tetragonal V4Ga2N (I4_1/amd) / DFT-r2SCAN / Fermi velocity (RMS average) 2.09 10⁵ m/s / unscreened plasma frequency along a 2.20 eV / b-axis plasma energy ħω_p 2.20 eV / c-axis plasma energy ħω_p 1.49 eV
hexagonal ScZrPt6 (P6_3/mmc) / DFT-r2SCAN / Fermi velocity (RMS average) 3.68 10⁵ m/s / unscreened plasma frequency along a 3.52 eV / b-axis plasma energy ħω_p 3.52 eV / c-axis plasma energy ħω_p 3.75 eV
trigonal Ag2In3 (P-3m1) / DFT-r2SCAN / Fermi velocity (RMS average) 12.11 10⁵ m/s / unscreened plasma frequency along a 7.27 eV / b-axis plasma energy ħω_p 7.27 eV / c-axis plasma energy ħω_p 7.48 eV
orthorhombic CaIrIn4 (Pmma) / DFT-r2SCAN / Fermi velocity (RMS average) 7.36 10⁵ m/s / unscreened plasma frequency along a 2.97 eV / b-axis plasma energy ħω_p 4.30 eV / c-axis plasma energy ħω_p 3.20 eV
orthorhombic ZrPt (Cmcm) / DFT-r2SCAN / Fermi velocity (RMS average) 5.38 10⁵ m/s / unscreened plasma frequency along a 4.66 eV / b-axis plasma energy ħω_p 3.35 eV / c-axis plasma energy ħω_p 3.54 eV
CaCuSn (Imm2) / DFT-r2SCAN / Fermi velocity (RMS average) 4.96 10⁵ m/s / unscreened plasma frequency along a 4.05 eV / b-axis plasma energy ħω_p 2.30 eV / c-axis plasma energy ħω_p 2.70 eV
orthorhombic Sr2Si3 (Cmcm) / DFT-r2SCAN / Fermi velocity (RMS average) 5.01 10⁵ m/s / unscreened plasma frequency along a 2.13 eV / b-axis plasma energy ħω_p 1.49 eV / c-axis plasma energy ħω_p 5.19 eV
monoclinic CaAu4Ge2 (C2/m) / DFT-r2SCAN / Fermi velocity (RMS average) 8.68 10⁵ m/s / unscreened plasma frequency along a 4.97 eV / b-axis plasma energy ħω_p 4.16 eV / c-axis plasma energy ħω_p 3.38 eV